Relaxed structures from a DFT study of the reaction CoCp(CO)2* → Co(CO)2* + (Cp)* on Co/Si-terminated CoSi(100) precovered with 14.1 Si per nm²

They can include metastable forms and reference structures, such as a clean host or a free molecule. Learned potentials proposed many of the starting structures, and made any amorphous part.

A slab (Co64Si86), relaxed in rev-vdW-DF2 with the first 64 atoms held:
150
Lattice="12.4992 0 0 0 12.4992 0 0 0 27.5" pbc="T T F"
Co 0 2.219 6
Co 6.25 2.219 6
Co 3.125 5.344 6
Co 9.374 5.344 6
Co 0 8.469 6
Co 6.25 8.469 6
Co 3.125 11.594 6
Co 9.374 11.594 6
Si 0.983 0 6.055
Si 7.232 0 6.055
Si 4.107 3.125 6.055
Si 10.357 3.125 6.055
Si 0.983 6.25 6.055
Si 7.232 6.25 6.055
Si 4.107 9.374 6.055
Si 10.357 9.374 6.055
Si 4.687 0.58 6.874
Si 10.937 0.58 6.874
Co 2.468 1.562 6.929
Co 8.718 1.562 6.929
Si 1.562 3.704 6.874
Si 7.812 3.704 6.874
Co 5.593 4.687 6.929
Co 11.842 4.687 6.929
Si 4.687 6.829 6.874
Si 10.937 6.829 6.874
Co 2.468 7.812 6.929
Co 8.718 7.812 6.929
Si 1.562 9.954 6.874
Si 7.812 9.954 6.874
Co 5.593 10.937 6.929
Co 11.842 10.937 6.929
Co 4.687 2.468 8.21
Co 10.937 2.468 8.21
Co 1.562 5.593 8.21
Co 7.812 5.593 8.21
Co 4.687 8.718 8.21
Co 10.937 8.718 8.21
Co 1.562 11.842 8.21
Co 7.812 11.842 8.21
Si 0.58 1.562 8.264
Si 6.829 1.562 8.264
Si 3.704 4.687 8.264
Si 9.954 4.687 8.264
Si 0.58 7.812 8.264
Si 6.829 7.812 8.264
Si 3.704 10.937 8.264
Si 9.954 10.937 8.264
Co 5.344 0 9.138
Co 11.594 0 9.138
Si 3.125 0.983 9.084
Si 9.374 0.983 9.084
Co 2.219 3.125 9.138
Co 8.469 3.125 9.138
Si 0 4.107 9.084
Si 6.25 4.107 9.084
Co 5.344 6.25 9.138
Co 11.594 6.25 9.138
Si 3.125 7.232 9.084
Si 9.374 7.232 9.084
Co 2.219 9.374 9.138
Co 8.469 9.374 9.138
Si 0 10.357 9.084
Si 6.25 10.357 9.084
Co 0.014 2.223 10.421
Co 6.256 2.218 10.41
Co 3.111 5.332 10.437
Co 9.387 5.346 10.439
Co 0.018 8.464 10.422
Co 6.248 8.465 10.411
Co 3.1 11.573 10.409
Co 9.392 11.602 10.437
Si 7.249 0.007 10.489
Si 4.102 3.129 10.472
Si 10.365 3.152 10.49
Si 0.965 6.233 10.515
Si 7.248 6.242 10.488
Si 4.102 9.359 10.471
Si 10.374 9.397 10.48
Si 0.965 12.49 10.507
Si 4.692 0.572 11.256
Si 10.947 0.576 11.309
Co 2.468 1.523 11.343
Co 8.706 1.578 11.333
Si 1.576 3.671 11.318
Si 7.809 3.739 11.281
Co 5.595 4.694 11.322
Si 4.69 6.819 11.271
Si 10.948 6.815 11.319
Co 8.725 7.824 11.314
Si 1.548 9.938 11.31
Si 7.839 9.995 11.254
Co 5.616 10.934 11.298
Co 11.84 4.693 11.425
Co 2.457 7.801 11.355
Co 11.841 10.953 11.406
Co 4.695 2.438 12.574
Co 10.962 2.447 12.586
Co 4.695 8.667 12.621
Co 10.965 8.713 12.583
Si 3.677 10.939 12.609
Si 6.813 1.573 12.743
Co 1.532 5.516 12.706
Co 7.857 5.631 12.714
Si 6.837 7.83 12.671
Co 1.538 11.781 12.707
Co 7.872 11.879 12.72
Si 0.594 1.578 12.756
Si 3.711 4.684 12.753
Si 0.582 7.849 12.774
Si 9.999 4.694 12.896
Si 10.006 10.95 12.87
Si 3.103 7.075 13.447
Co 8.412 9.38 13.445
Si 6.313 10.239 13.38
Si 3.223 0.833 13.496
Si 9.388 1.026 13.476
Co 8.382 3.143 13.476
Si 6.234 4.011 13.461
Si 9.38 7.267 13.482
Co 5.367 12.39 13.473
Co 2.325 2.997 13.57
Si 0.015 3.905 13.642
Co 5.368 6.245 13.559
Co 2.334 9.317 13.62
Si 12.464 10.203 13.64
Co 11.589 0.034 13.744
Co 11.557 6.301 13.734
Si 4.385 10.111 14.847
Si 4.296 3.346 14.928
Si 1.072 6.131 14.918
Si 1.163 12.45 14.927
Si 7.159 6.341 14.996
Si 6.949 0.121 15.165
Si 4.793 7.706 15.171
Si 8.404 10.733 15.223
Si 8.466 4.383 15.343
Si 10.801 1.284 15.611
Si 8.459 1.979 15.592
Si 10.766 7.516 15.623
Si 8.474 8.279 15.607
Si 1.608 10.134 15.637
Si 1.808 3.918 15.654
Si 10.691 5.196 15.695
Si 10.626 11.465 15.672
Si 4.577 12.41 15.721
Si 2.678 1.596 15.817
Si 2.431 7.901 15.751
Si 12.024 3.317 16.014
Si 11.891 9.56 16.061
